crystal & system & theory & remark & minimum O–Al bond length [Å] & longest O-Al bond distance [Å] & substrate–adsorbate bond distance d(O–Zr) [Å] \\
\hline
hydroxylated (0001) surface of α-Al2O3 with a bridging OH density of 15.3 nm⁻² & surface O atom (bonded to 2 Al, and to Zr of the adsorbate; 0.1 Å above the adsorbate-free surface's top heavy atom; one of 2 alike) beside the adsorbed product of the step O-H* + O-Zr(C5H5)(NMe2)2* → (O)2Zr(C5H5)(NMe2)* + HNMe2 (earlier: ZrCp(NMe2)3 binds at O-H and loses NMe2 as HNMe2), coverage 0.73 per nm² & r²SCAN+rVV10 & the product may have lower forms & 1.81 & 2.00 & 1.95 \\